Simulation summary

Compound & Symmetry & Case & Method & Remark & Result \\
\hline
monoclinic hafnium oxide & P2$_{1}$/c & substitutional tungsten impurity at the hafnium site adjacent to a substitutional magnesium impurity at the hafnium site, charge +1, spin 1/2, about C1 symmetry, nucleus: Hf with 7 O at 2.03 to 2.21 Å, 2.17 Å from the atom with the most spin & PBEsol on HSE06 geometries & this charge is never the stable one; the isotropic part lacks core polarization & Hf-177 isotropic HFCC -14.9 MHz; ¹⁷⁷Hf anisotropic hyperfine parameter b (A∥ = a + 2b) -0.54 MHz \\
gas-phase dissociative ionization e⁻ + AlMe(NMe2) → AlMe + NMe2⁺ (rearranged) + 2 e⁻ & - & - & r2SCAN-D4//ωB97X-D3(BJ) & not checked against measurements & thermochemical threshold E$_{th}$(0 K) 8.49 eV \\
monoclinic zirconia & - & substitutional gallium impurity at the zirconium site, charge +2, spin 3/2, about C1 symmetry, nucleus: Ga with 5 O at 1.87 to 2.17 Å, part of the defect, 2.17 Å from the atom with the most spin & hybrid DFT (HSE06) & a lower, rearranged state exists; the isotropic part lacks core polarization & ⁶⁹Ga principal hyperfine coupling constant (smallest in magnitude) -35.3 MHz; intermediate-magnitude principal value of the ⁶⁹Ga hyperfine tensor -36.1 MHz; principal value of A(⁶⁹Ga) with the greatest magnitude -36.8 MHz \\
amorphous oxide with a metal composition of In:Ga:Zn = 1:1:2 & - & metal with a share of the trapped electrons at an O vacancy holding one H (charge -1; with two electrons trapped on metals) & HSE06 on r2SCAN geometries & such values missed their lab check, which had only other elements; a learned potential made the glass; some sites may ionize in a larger cell; some sites include a lasting rearrangement of the glass; most sites are probably less stable than at charge +1 & mean absolute ¹¹⁵In NQCC (C_Q) for 23 sites occupied by In 314 MHz; unsigned quadrupolar coupling C_Q of the ¹¹⁵In nucleus, lowest value among 23 sites where the species is In 146 MHz; maximum magnitude of the ¹¹⁵In quadrupolar coupling constant C_Q over 23 In sites 487 MHz; standard deviation (1σ) of the magnitude of the ¹¹⁵In quadrupolar coupling constant C_Q over 23 In sites 102 MHz; average magnitude of C_Q = e²qQ/h for ¹¹⁵In over the 7 sites with In–O coordination number 3 385 MHz; average magnitude of C_Q = e²qQ/h for ¹¹⁵In over the 12 sites with In–O coordination number 4 313 MHz \\
Ge$_{3}$N$_{4}$ (germanium nitride) & P6$_{3}$/m & β-Si$_{3}$N$_{4}$ prototype, stretched along [0001] with all other strains free to relax & DFT (r2SCAN) & - & [2$\bar{1}$$\bar{1}$0] lateral strain at a longitudinal tensile strain of 15% -3.2 %; [2$\bar{1}$$\bar{1}$0] lateral strain at a longitudinal tensile strain of 17.5% -3.8 %; [2$\bar{1}$$\bar{1}$0] lateral strain at a longitudinal tensile strain of 20% -4.7 %; [2$\bar{1}$$\bar{1}$0] lateral strain at a longitudinal tensile strain of 22.5% -5.6 %; [2$\bar{1}$$\bar{1}$0] lateral strain at a longitudinal tensile strain of 25% -6.6 % \\
bare a-Al$_{2}$O$_{3}$ surface & - & surface Al atom (bonded to 3 O, and to C of the adsorbate; 0.3 Å below the adsorbate-free surface's top heavy atom) beside intact adsorbed CO, θ = 0.90 nm⁻² & r2SCAN+rVV10 & one small patch, and a learned potential made the glass & shortest Al–O bond length 1.69 Å; longest Al-O bond distance 1.78 Å; bond length between surface Al and adsorbate C 2.14 Å \\
the reaction Ru(acac)3* → Ru(CH3C(O)CHC(CH2)O)(acac)2* + H* on Ru(10-15) precovered with 5.9 Al per nm² & - & 1.69 nm² cell, acac: acetylacetonate & optB88-vdW//rev-vdW-DF2 & the same calculation in rev-vdW-DF2 missed its lab check on clean surfaces' barriers; it binds differently on the clean surface & transition-state energy relative to that on the clean surface, both referenced to the gas phase 2.36 eV \\
amorphous oxide with a metal composition of In:Ga:Zn = 1:4:1 & - & Zn atom (neighbours O at 1.85, 1.97, 1.99 and 2.07 Å; nearest metal Ga at 2.79 Å), quenched structure 7, no defects & r2SCAN ΔSCF & not checked against measurements; a learned potential made the glass & Zn 2p binding energy relative to the average for zinc in the defect-free film 0.21 eV \\
zinc-blende gallium phosphide & F$\bar{4}$3m & substitutional oxygen impurity at the phosphorus site adjacent to a substitutional nitrogen impurity at the phosphorus site, charge +1, Cs symmetry, local vibrational mode: the 3rd highest of 6, shared by the defect's N and O & HSE06 at r2SCAN's lattice & - & harmonic mode frequency ω (64-site supercell, Brillouin zone sampled at one point) 451 cm-1 \\
AlN (wurtzite), Y content 8.33% of cation sites & - & (0001) epitaxial film, biaxial strain of +3%, alloy modelled by one Al$_{44}$Y$_{4}$N$_{48}$ SQS, spatially uniform P reversal passing through hexagonal BN-like layers & DFT (r2SCAN) & - & P$_{s}$ along c (ΔP/2) 112.1 μC/cm² \\
reaction Rh(CH2CHCH2)(CO)2* → Rh(CO)2* + CH2CHCH2* on Si-terminated MnP-type RhSi(011) (axes b < a < c) precovered with 20.2 Rh per nm² & - & cell cross-section 1.58 nm^2 & harmonic transition-state theory on rev-vdW-DF2 & this method missed its lab check on clean surfaces' barriers; the surface itself rearranges; may be too fast, as any rise to the separated fragments isn't counted & log10 of the reactive uptake coefficient per gas-surface collision at T = 300 °C 0.0 \\
α-quartz germanium dioxide & P3$_{1}$21 & substitutional hafnium impurity at the germanium site adjacent to a substitutional fluorine impurity at the oxygen site, charge 0, spin 1/2, about C1 symmetry, nucleus: Hf with 3 O at 1.90 to 1.93 Å and 1 F at 1.97 Å, part of the defect, 3.17 Å from the atom with the most spin & PBEsol on HSE06 geometries & this charge is never the stable one; the isotropic part lacks core polarization & Hf-177 isotropic HFCC 52.9 MHz; ¹⁷⁷Hf anisotropic hyperfine parameter b (A∥ = a + 2b) 4.65 MHz \\
adsorbate-free Pd(111) & - & O atom (bonded to Mo) of intact adsorbed MoO2Cl2, θ = 0.95 nm⁻² & RPBE ΔSCF on r2SCAN+rVV10 geometries & its lab check passed, but had no case like this; at best metastable, as a reacted form is lower & O 1s binding energy (referenced to the Fermi level, calibrated to one measured line) 529.36 eV \\
α-cristobalite SiO2(101) with 4.9 F per nm² & - & surface Si atom (bonded to 3 O, and to N of the adsorbate; 1.8 Å below the adsorbate-free surface's top heavy atom) beside reacted Zr(NMe2)4 (split into C6H18FN3Zr (with F from the slab, on O and Si) and C2H6N (on Si)), coverage 0.61 per nm² & PBEsol ΔSCF on r2SCAN+rVV10 geometries & its lab check passed, but had no case like this; other products may be lower & Si 2p3/2 BE (vs. E$_{vac}$ of the adsorbate-free surface, one-point calibration to experiment) 108.86 eV; E$_{B}$(Si 2p3/2) − E$_{B}$(substrate Si 2p3/2) -0.64 eV \\
bare Rh(111) & - & band of the C-H stretch of CH3 bonded to two Rh (the higher in wavenumber of 2 such; one mode per cell) at the reacting site after the step OMe* → O* + CH3* (earlier: OMe is adsorbed alone), 1.0 nm² cell & rev-vdW-DF2 & not checked against measurements; the product may have lower forms & per-cell infrared absorption intensity for light polarized normal to the surface 0.4 km/mol \\
gaseous Co(CO)2(NO)(py) & - & name: dicarbonyl(nitrosyl)(pyridine)cobalt & ωB97M-V without VV10//ωB97X-D3(BJ) & spin-contaminated & μ$_{tot}$ 6.65 D \\